DFT results

According to HISS, an interstitial O2 in amorphous InGaZnO_x (In:Ga:Zn = 2:1:2) (void-adjacent site where it sits as triplet O2 in charge state 0, one O not bonded to any metal, the other bonded to Zn at 2.32 Å) (remark: a learned potential made the glass; not checked against measurements, and a related check on crystals missed; one site in one model; includes a lasting rearrangement of the glass) has a (-/0) thermodynamic transition level below the conduction band edge of 1.04 eV and a (2-/-) thermodynamic transition level below the conduction band edge of 1.01 eV. At the HSE06 (relaxed in HSE06) level, hydrogen interstitial (H_i) in amorphous InGaZnO4 (averaged over sites) (remark: a learned potential made the glass; not checked against measurements; the RPA puts such levels lower in energy; some of its traps are shallow in r2SCAN, and may ionise in a larger cell) shows a (-/+) thermodynamic transition level below the conduction band edge of -0.66 eV and a +1/-1 defect level depth below the conduction band edge (positive = below EC), after any hop to a lower-energy site in each charge state of -0.67 eV. At the DD-PBE0 level, F on O's site in amorphous In-Ga-Zn oxide (In:Ga:Zn = 3:2:1) (at an O site originally bonded to Ga at 1.91 Å, In at 2.17 Å, In at 2.21 Å, Zn at 2.24 Å) (remark: a learned potential made the glass; not checked against measurements; one site in one model) shows a (-/+) thermodynamic transition level below the conduction band edge of -0.64 eV. At the HSE06 (relaxed in HSE06) level, the O-site N dopant in amorphous InGaZnO (In/Ga/Zn = 4/2/3) (on a host O site, original nearest neighbours Ga (1.89 Å), Ga (1.92 Å), In (2.29 Å) and In (2.30 Å)) (remark: a learned potential made the glass; not checked against measurements, and a related check on crystals missed; one site in one model) shows a (0/+) thermodynamic transition level below the conduction band edge of 0.54 eV, a (-/0) thermodynamic transition level below the conduction band edge of 0.94 eV, a (-/+) thermodynamic transition level above the valence band edge of 1.56 eV, a (0/+) thermodynamic transition level above the valence band edge of 1.75 eV and a (-/0) thermodynamic transition level above the valence band edge of 1.36 eV.